Computed values

Formula & Space group & Case & Method & Remark & Result & experiment \\
\hline
TaZrCu & I4mm & - & PBEsol & doubtful & mean carrier speed at the Fermi energy 3.046 10⁵ m/s & - \\
intermetallic TlGaBi$_2$ & P4/mmm & -0.8% uniaxial strain parallel to [100] & PBE & doubtful & mean carrier speed at the Fermi energy 6.073 10⁵ m/s & - \\
ZrMoN$_2$ (zirconium molybdenum nitride) & P-3m1 & - & PBE & - & mean carrier speed at the Fermi energy 3.319 10⁵ m/s & - \\
NaTiNBr & R3m & +2% biaxial strain in the (11-20) plane, other dimensions held & PBEsol & - & mean carrier speed at the Fermi energy 1.753 10⁵ m/s; largest single-site spin moment (m$_{max}$) 0.745 Bohr magnetons; E$_{strain}$ 5.996 meV/atom; average in-plane stress (tensile positive) 3.098 GPa & - \\
FeCoPtNi & Pmmm & - & rSCAN & doubtful & mean carrier speed at the Fermi energy 4.526 10⁵ m/s & - \\
TaNbP$_2$ (tantalum niobium phosphide) & Pmm2 & sheared by +3.6% between the [001] and [010] axes & PBEsol & doubtful & mean carrier speed at the Fermi energy 3.360 10⁵ m/s & - \\
L12 Ag$_3$Au & - & - & PBE+D3(BJ) & doubtful & mean carrier speed at the Fermi energy 10.93 10⁵ m/s & - \\
Sb (antimony) & Pm-3m & - & PBEsol & - & mean carrier speed at the Fermi energy 16.21 10⁵ m/s; Voigt–Reuss–Hill shear modulus 23.71 GPa; Hill-averaged Young's modulus 63.41 GPa; stiffness matrix element C11 158.6 GPa; stiffness matrix element C12 18.07 GPa; stiffness matrix element C44 9.05 GPa & Sb (R-3m): shear modulus 19.6 GPa (291 K), Young's modulus 77.9 GPa (as-cast) \\
ZrN (zirconium mononitride) & P6$_3$/mmc & (10-10) in-plane biaxial strain of +0.75% & revPBE & doubtful & mean carrier speed at the Fermi energy 4.524 10⁵ m/s & - \\
rock-salt cadmium selenide & - & - & PBE & - & mean carrier speed at the Fermi energy 4.086 10⁵ m/s & - \\
intermetallic La$_3$Pb & Pm-3m & - & LDA & doubtful & mean carrier speed at the Fermi energy 3.572 10⁵ m/s & - \\
InGaNSb & P3m1 & in the InAlNSb lattice & revTPSS & doubtful & mean carrier speed at the Fermi energy 4.169 10⁵ m/s & - \\
TiAl (titanium aluminide) & P4/nmm & -1.5% [100] uniaxial strain, lateral dimensions fixed & LDA & doubtful & mean carrier speed at the Fermi energy 2.519 10⁵ m/s & - \\
GaAlNSb & R3m & - & vdW-DF-cx & doubtful & mean carrier speed at the Fermi energy 9.162 10⁵ m/s & - \\
hcp Co & P63/mmc & - & PBE & doubtful & mean carrier speed at the Fermi energy 3.338 10⁵ m/s & - \\
intermetallic CoRu & P6$_3$/mmc & - & LDA & doubtful & mean carrier speed at the Fermi energy 2.968 10⁵ m/s & - \\
L10 NiCu & - & - & PBE & - & mean carrier speed at the Fermi energy 2.787 10⁵ m/s; orientationally averaged unscreened plasma frequency 5.644 eV; basal-plane Drude plasma energy ħω_p 5.910 eV; Drude plasma energy ħω_p along the c axis 5.071 eV; direction-averaged ρλ 6.853 10⁻¹⁶ Ω m²; basal-plane ρλ 6.059 10⁻¹⁶ Ω m² & - \\
intermetallic Li$_2$ScTa & Pmm2 & -0.75% uniaxial strain parallel to [100] & PBE & - & mean carrier speed at the Fermi energy 3.396 10⁵ m/s & - \\
intermetallic Ag$_2$CuSn & P3m1 & - & r²SCAN & doubtful & mean carrier speed at the Fermi energy 10.14 10⁵ m/s & - \\
In (indium) & Im-3m & - & r²SCAN & doubtful & mean carrier speed at the Fermi energy 15.04 10⁵ m/s & - \\
rock-salt niobium mononitride & - & 5 GPa & rev-vdW-DF2 & - & mean carrier speed at the Fermi energy 8.702 10⁵ m/s & - \\
B2 VMn & - & - & PBE & - & mean carrier speed at the Fermi energy 4.966 10⁵ m/s & - \\
SiGe & P6$_3$/mmc & - & AM05 & - & mean carrier speed at the Fermi energy 11.65 10⁵ m/s; total-energy difference E − E_P3m1 241.5 meV/atom & - \\
Ru$_3$Sb (ruthenium antimonide) & Pm-3m & - & PBE & doubtful & mean carrier speed at the Fermi energy 2.174 10⁵ m/s & - \\